Computed values

We ran DFT-r2SCAN on La on Zr's site in ZrO2 (P42/nmc) and found that its Δr(La) from the lattice site, q = +1 is 0.07 Å.